DFT results

DFT (r2SCAN) gives rhombohedral Zr12Nb4C15F [R3m, rhombohedral] (no spin) a calculated band gap of 0.00 eV.

G0W0 with spin-orbit coupling predicts that orthorhombic Sr4Zr3O10 [Pbca, orthorhombic] has a calculated band gap of 5.92 eV.